Computed values

compound  symmetry  method  remark  result
C4H12Br4FeP  F-43m  HISS  -  calculated band gap 3.70 eV
O12 Rh1 Ru1 Sr8  R-3  r2SCAN  doubtful  mean electron effective mass 6.19 electron masses